Formula & Space group & Functional & RMS Fermi speed [×10⁶ m/s] & Logarithmic moment ω$_{ln}$ of the Eliashberg function [meV] & Allen–Dynes root-mean-square phonon frequency ω$_2$ [meV] & Electron-phonon coupling constant λ times mean square phonon energy [meV²] & λ-weighted median phonon energy [meV] & Maximum phonon energy [meV] \\
\hline
orthorhombic Ti$_4$SiN$_2$ & Cmcm & r2SCAN & 0.29 & 31 & 39 & 600 & 30 & 74 \\
orthorhombic LaPd & Cmcm & r2SCAN & 0.57 & 7.9 & 9.3 & 40 & 8.3 & 17 \\
orthorhombic Y$_2$Au & Pnma & PBEsol with spin–orbit coupling & 0.23 & 10 & 13 & 72 & 11 & 22 \\
orthorhombic Ag$_3$Sn & Imm2 & r2SCAN & 1.18 & 8.4 & 10 & 43 & 8.4 & 20 \\
rocksalt lanthanum monotelluride & - & r2SCAN & 0.66 & 8.4 & 10 & 49 & 8.6 & 18 \\
rhombohedral Sn$_4$As$_3$ & R$\bar{3}$m & PBEsol with spin–orbit coupling & 0.94 & 12 & 14 & 89 & 14 & 20 \\
tetragonal LiRuSn$_4$ & I4/mcm & r2SCAN & 0.55 & 14 & 16 & 120 & 13 & 46 \\
Y3RhZn2 & Cmmm & r2SCAN & 0.42 & 12 & 14 & 75 & 11 & 24 \\
1T-titanium ditelluride & - & PBEsol with spin–orbit coupling & 0.45 & 14 & 18 & 120 & 16 & 36 \\
ThCo & Cmcm & r2SCAN & 0.59 & 9.6 & 12 & 66 & 10 & 22 \\
tetragonal SrPtGe$_3$ & I4mm & r2SCAN & 0.79 & 14 & 17 & 120 & 14 & 30 \\
Os & P63/mmc & r2SCAN & 0.83 & 20 & 21 & 190 & 20 & 28 \\